First-principles data

When wurtzite AlN with La on 33.3% of the cation sites ((0001) film at +2% biaxial strain, one quasi-random Al32La16N48 cell, single domain) is calculated with r2SCAN (remark: not checked against measurements), the elastic constant C11 is 172 GPa, the elastic constant C12 is 94 GPa, the elastic constant C13 is 96 GPa, the elastic constant C33 is 225 GPa and the elastic constant C44 is 50 GPa.
When vacancy-compensated Y-doped Pca2₁ ZrO2, Y on 12.5% of cation sites and vacancies on 3.12% of O sites (stress-free, one Zr28Y4O62 SQS, monodomain, 1 = long axis, 3 = polarization direction with fluorite as the nonpolar reference) is calculated with LDA (remark: not checked against measurements; a more distorted form of the stress-free polar phase is lower), the elastic constant C11 is 333 GPa, the elastic constant C22 is 376 GPa, the elastic constant C33 is 386 GPa, the elastic constant C23 is 142 GPa, the elastic constant C13 is 132 GPa and the elastic constant C12 is 157 GPa.